First-principles data

trigonal Zn₄Hg₂InCd₅S₁₂ (P3m1), middle pair; HSE06; calculated widest gap near the Fermi level 1.061 eV; calculated gap between filled and empty levels 0.000 eV
hexagonal FeZrSb (P6₃mc); r²SCAN; volume 19 Å³ per atom
orthorhombic AuRb₄Br₃ (Cmmm), neutral bromine vacancy (site 2 of 2), 32-atom cell; HLE16; net spin moment of the cell 1.005 μB; largest spin moment on one atom 0.010 μB
triclinic PtSnTe₂S₂ (P1̄); LDA; energy of mixing from SnPtTe4 and SnPtS4 in the C2/m structure 41.57 meV/atom
2H-niobium diselenide (P6₃/mmc), neutral selenium vacancy, 24-atom cell; rev-vdW-DF2; density of states within about 0.4 eV of the Fermi level 0.585 states/eV per atom
Hf3Rh2CuGaAl2 (Cm); GGA-PBEsol (remark: doubtful: the average over energy may be far from the value at the Fermi level itself, and can even change the other way); density of states within about 0.4 eV of the Fermi level 0.378 states/eV per atom
tetragonal Cu₂WTi₃ (P4/mmm); LDA; density of states within about 0.4 eV of the Fermi level 1.085 states/eV per atom
delta-SnAu (P6₃/mmc), yttrium substitutional on tin, 25% Y; LDA; density of states within about 0.4 eV of the Fermi level 0.422 states/eV per atom
D022 titanium trialuminide (I4/mmm), tin substitutional on titanium, 1 in 9; r2SCAN+rVV10; substitution energy 3.4 eV
tetragonal VTiGe(1 0 1) surface (P4/nmm), 9.5 Å film; r²SCAN; mean distance to the nearest neighbour 2.504 Å; distance between the film's outermost nuclei 8.218 Å; shortest distance between two atoms 2.442 Å
orthorhombic Ti₂Hf₂N (Cmmm); LDA (VWN); calculated band gap 0.0 eV
RaCdSbF (P4/nmm), Sn substituting for Sb, 1 in 8; HSE06; substitution energy 1.1 eV
rock-salt tin selenide, neutral tin antisite on the selenium site, 32-atom cell, Sn-rich; LAK; defect formation energy 1.4 eV
orthorhombic strontium selenate(0 0 1) surface (Cmcm), 11.3 Å film; TASK; calculated smallest direct gap 6.285 eV
orthorhombic Mo₁₀WTiTa₄ (Cmmm); GGA-PBEsol; volume 16 Å³ per atom
rhombohedral NbFrF₆(112̄0) surface (R3̄), 4.1 Å film; GGA-PBEsol; electron affinity 3.6 eV
trigonal ordered Hf₀.₇₅Ti₀.₂₅ZrO (P3m1); r²SCAN; density of states within about 0.4 eV of the Fermi level 0.296 states/eV per atom; shear modulus (Hill average) 106.0 GPa; Young's modulus (Hill average) 265.6 GPa; elastic constant C11 325.1 GPa; elastic constant C12 95.73 GPa; elastic constant C13 115.2 GPa
SrMo6Se8 (R-3), Te substituting for Se (3-fold site), 1 in 16; r²SCAN; density of states within about 0.4 eV of the Fermi level 0.364 states/eV per atom
trigonal Al₈YCa₃ (P3m1), titanium substitutional on calcium (next to 12 Al and 4 Ca), 1 in 9; GGA-PBEsol; density of states within about 0.4 eV of the Fermi level 0.549 states/eV per atom
trigonal ordered Mg₀.₂₅Zn₀.₇₅S₀.₈₇₅Se₀.₁₂₅ (P3m1), chlorine substitutional on sulfur (site 4 of 7), 1 in 21; r2SCAN+rVV10; calculated widest gap near the Fermi level 1.929 eV; calculated gap between filled and empty levels 0.000 eV
Y4Si3 (I-43d), neutral O interstitial, 28-atom cell; GGA-PBEsol (remark: doubtful: the average over energy may be far from the value at the Fermi level itself, and can even change the other way); density of states within about 0.4 eV of the Fermi level 0.409 states/eV per atom
VOF2 (Cc), Cr substituting for V, 1 in 8; HISS (remark: doubtful: the cell isn't fully relaxed); calculated widest gap near the Fermi level 3.693 eV; calculated gap between filled and empty levels 3.693 eV; net spin moment of the cell 9 μB; largest spin moment on one atom 2.533 μB
GaAl2N2P (P3m1), (11-20) surface, 8.3 Å film; HSE06; calculated smallest direct gap 1.357 eV
triclinic GaV₃O₈ (P1), selenium substitutional on oxygen (site 6 of 8), 1 in 24; GGA-PBEsol; net spin moment of the cell 6 μB; largest spin moment on one atom 0.911 μB
Cd4HgS3Se2 (Imm2); r²SCAN; hole mass (harmonic mean over directions) 0.250 m_e
MgZnSe2 (Pmn21), (100) surface, 4.1 Å film; SevenNet-0 (machine-learned potential); surface energy 0.3 J/m²
trigonal Pt₄VSSe₉ (P3m1), neutral platinum antisite on the selenium site (site 9 of 9), 45-atom cell; r2SCAN+D3(BJ); density of states within about 0.4 eV of the Fermi level 0.237 states/eV per atom; spin polarisation near the Fermi level 46.87 %; net spin moment of the cell 3.928 μB; largest spin moment on one atom 1.564 μB
triclinic InHS (P1̄), antimony substitutional on sulfur, 1 in 8; rVV10 (remark: doubtful: the moment doesn't fit the electron count, so bands are partly filled on this k-mesh); net spin moment of the cell 0.669 μB; largest spin moment on one atom 0.086 μB
hexagonal NiMn₅(101̄0) surface (P6̄2m), 11.1 Å film; PBEsol+DMFT; largest lasting moment of a d shell in the paramagnet 3.642 μB; largest instantaneous moment of a d shell 3.773 μB
trigonal Ca₂BaP₂(101̄1) surface (P3̄m1), 14.5 Å film; PET-OMAD-S (machine-learned potential); surface energy 0.4 J/m²
rhombohedral HgCd₅Te₆ (R3), neutral cadmium vacancy (site 2 of 3), 24-atom cell; GGA-PBEsol (remark: doubtful: the moment doesn't fit the electron count, so bands are partly filled on this k-mesh); net spin moment of the cell 0.944 μB; largest spin moment on one atom 0.110 μB
hexagonal Pt₂SrGe(101̄0) surface (P6₃/mmc), 11.3 Å film; GGA-PBEsol; work function 4.0 eV